{"formula": "Ge4 Lu3", "sg": "Cmcm", "case": "r2SCAN structure, axes a < b < c", "xc": "r²SCAN", "G/A (ballistic) across (111) [×10¹⁵ S/m²]": 0.307}
{"formula": "Ti2Rh", "sg": "I4/mmm", "xc": "r²SCAN+SOC", "remark": "not checked against measurements", "G/A (ballistic) across (001) [×10¹⁵ S/m²]": 0.402, "G/A (ballistic) across (100) [×10¹⁵ S/m²]": 0.583, "G/A (ballistic) across (110) [×10¹⁵ S/m²]": 0.507, "G/A (ballistic) across (101) [×10¹⁵ S/m²]": 0.563, "G/A (ballistic) across (111) [×10¹⁵ S/m²]": 0.510, "mean ballistic G/A, averaged over all planes [×10¹⁵ S/m²]": 0.500}
{"formula": "Nb1 S1", "sg": "P-6m2", "xc": "PBEsol", "remark": "not checked against measurements", "G/A (ballistic) across (0001) [×10¹⁵ S/m²]": 1.11, "G/A (ballistic) across (10-10) [×10¹⁵ S/m²]": 0.843, "G/A (ballistic) across (11-20) [×10¹⁵ S/m²]": 0.848, "G/A (ballistic) across (10-11) [×10¹⁵ S/m²]": 0.974, "mean ballistic G/A, averaged over all planes [×10¹⁵ S/m²]": 0.943}
{"formula": "Al1 Ge1 Y1", "sg": "Cmcm", "case": "r2SCAN structure, axes a < c < b", "xc": "LAK", "G/A (ballistic) across (111) [×10¹⁵ S/m²]": 0.400}
{"formula": "Ga4 Nb5", "sg": "P6_3/mcm", "case": "r2SCAN structure", "xc": "HSE06", "G/A (ballistic) across (0001) [×10¹⁵ S/m²]": 0.288, "G/A (ballistic) across (10-10) [×10¹⁵ S/m²]": 0.256, "G/A (ballistic) across (11-20) [×10¹⁵ S/m²]": 0.256, "G/A (ballistic) across (10-11) [×10¹⁵ S/m²]": 0.285}
{"formula": "Ag3 Sb1", "sg": "Pmmn", "case": "r2SCAN structure, axes a < c < b", "xc": "PBEsol", "G/A (ballistic) across (001) [×10¹⁵ S/m²]": 0.286, "G/A (ballistic) across (100) [×10¹⁵ S/m²]": 0.352, "G/A (ballistic) across (010) [×10¹⁵ S/m²]": 0.343, "G/A (ballistic) across (110) [×10¹⁵ S/m²]": 0.349, "G/A (ballistic) across (101) [×10¹⁵ S/m²]": 0.335, "G/A (ballistic) across (011) [×10¹⁵ S/m²]": 0.320}
{"formula": "Ca2 Cd1 Pt2", "sg": "Immm", "case": "r2SCAN structure, axes a < b < c", "xc": "r²SCAN+SOC", "G/A (ballistic) across (111) [×10¹⁵ S/m²]": 0.507}
{"formula": "In3 Pd2", "sg": "P-3m1", "case": "r2SCAN structure", "xc": "HSE06", "G/A (ballistic) across (0001) [×10¹⁵ S/m²]": 0.432, "G/A (ballistic) across (10-10) [×10¹⁵ S/m²]": 0.549, "G/A (ballistic) across (11-20) [×10¹⁵ S/m²]": 0.534, "G/A (ballistic) across (10-11) [×10¹⁵ S/m²]": 0.526}
{"formula": "Al1 Sn3 Zr5", "sg": "P6_3/mcm", "case": "r2SCAN structure", "xc": "r²SCAN+SOC", "G/A (ballistic) across (0001) [×10¹⁵ S/m²]": 0.471, "G/A (ballistic) across (10-10) [×10¹⁵ S/m²]": 0.227, "G/A (ballistic) across (11-20) [×10¹⁵ S/m²]": 0.229, "G/A (ballistic) across (10-11) [×10¹⁵ S/m²]": 0.409}
{"formula": "Ru2NbAl", "sg": "Fm-3m", "case": "r2SCAN structure", "xc": "PBEsol", "remark": "it has a gap, or nearly one, in some functional, so may be no metal", "G/A (ballistic) across (001) [×10¹⁵ S/m²]": 0.0782, "G/A (ballistic) across (110) [×10¹⁵ S/m²]": 0.0815, "G/A (ballistic) across (111) [×10¹⁵ S/m²]": 0.0828}
{"formula": "Lu2 Ni3 Si5", "sg": "Ibam", "case": "r2SCAN structure, axes c < a < b", "xc": "LAK", "G/A (ballistic) across (001) [×10¹⁵ S/m²]": 0.364, "G/A (ballistic) across (100) [×10¹⁵ S/m²]": 0.261, "G/A (ballistic) across (010) [×10¹⁵ S/m²]": 0.330, "G/A (ballistic) across (110) [×10¹⁵ S/m²]": 0.295, "G/A (ballistic) across (101) [×10¹⁵ S/m²]": 0.338, "G/A (ballistic) across (011) [×10¹⁵ S/m²]": 0.362}
{"formula": "Lu1 Ni1", "sg": "Pnma", "case": "r2SCAN structure, axes b < c < a", "xc": "LAK", "G/A (ballistic) across (111) [×10¹⁵ S/m²]": 0.579}